1. hydroxylated wurtzite ZnO(0001), with 5.6 bridging OH per nm², surface Zn atom (bonded to 3 O, and to O of the adsorbate; 1.5 Å below the adsorbate-free surface's top heavy atom) beside the adsorbed product of the step O-Sn(iPr)(NMe2)2* + H2O → O-Sn(iPr)(NMe2)(OH)* + HNMe2 (earlier: Sn(iPr)(NMe2)3 binds at O-H and loses NMe2 as HNMe2), coverage 0.92 per nm²: PBEsol ΔSCF on r2SCAN+rVV10 geometries (remark: its lab check passed, but had no case like this; the slab has an unscreened polarization field; the slab's own field lowers the top's lines by roughly 0.2 eV against the substrate's; its calibration, in a metal, may not carry over; the product may have lower forms) Zn 2p3/2 core-level binding energy (CLBE, from the surface's pre-adsorption vacuum level, aligned to one measured peak) 1023.99 eV